Simulation summary

LiO (dilithium peroxide) (#189)
functional: HSE06+BSE
binding energy E_bind of the lowest momentum-direct exciton: 3.288 eV

MnSeF (#156), +1.5% shear strain between [11-20] and [1-100]
functional: PBEsol+DMFT
maximum PM-phase persistent d-shell moment: 4.512 μ_B
largest instantaneous d-shell magnetic moment: 4.577 μ_B

NiRhW₂ (#25)
functional: r²SCAN
ρ: 15.79 g/cm^3
average nearest-neighbor distance: 2.660 Å
lattice parameter along the a axis: 2.701 Å
unit-cell edge length b: 4.338 Å
c lattice constant: 4.749 Å
mean distance d_avg of the 12 nearest atoms from the Rh site: 2.703 Å

Cd₂PbSnSeTe₃ (#6)
functional: r²SCAN+rVV10
remark: doubtful
CBM effective mass: 0.15 m_e

SnMg₃BaN₄ (#8)
functional: PBEsol
Debye temperature derived from elastic moduli: 474.3 K

PdSi₂ (#140)
functional: PBEsol
C33: 233.8 GPa
C44: 14.50 GPa
Poisson's ratio νH in the Hill approximation: 0.396
longitudinal sound velocity vl (polycrystalline): 5.670 km s⁻¹
vt (polycrystal): 2.354 km s⁻¹
Debye temperature derived from elastic moduli: 323.9 K

Si₃As₄ (#176)
functional: r²SCAN+SOC
calculated band-gap energy: 0.00 eV

ZnMgNa₂Cs₂O₄ (#5)
functional: MACE-MPA-0 (machine-learned potential)
heat of formation: -1.63 eV atom⁻¹

Pt₂ScMgSr (#119)
functional: PET-OMat-S (machine-learned potential)
remark: without LO-TO splitting
highest phonon wavenumber at q = 0 (without LO–TO splitting): 291 cm-1

TlLaTe2 (R3m)
functional: PET-MAD-S 1.6 (machine-learned potential)
C44: 9.75 GPa
Poisson's ratio νH in the Hill approximation: 0.305
longitudinal sound velocity vl (polycrystalline): 2.545 km s⁻¹
vt (polycrystal): 1.347 km s⁻¹
Debye temperature derived from elastic moduli: 132.1 K

Mo₂W₅Nb (#139)
functional: PBEsol+DMFT
calculated band-gap energy: 0.00 eV

RhBa₄AsBrCl (#10)
functional: r²SCAN
ρ: 4.861 g/cm^3
average nearest-neighbor distance: 3.190 Å
lattice parameter along the a axis: 8.010 Å
unit-cell edge length b: 4.637 Å
c lattice constant: 8.196 Å
lattice parameter β (conventional cell): 109.0 deg